Simulation summary

unsupported (-111) nanosheet comprising 6 cationic layers of m-ZrO$_2$ (P21/c), with 2 H2O taken up on each face, doped with 1 Si for Zr per 44 Å² cell, dopants in the outermost cation layer; r²SCAN on r²SCAN+rVV10 geometries (remark: the same calculation in r2SCAN+rVV10 missed its lab check; includes a lasting rearrangement of the host); segregation energy relative to the film center (negative = favorable) -1.283 eV per Si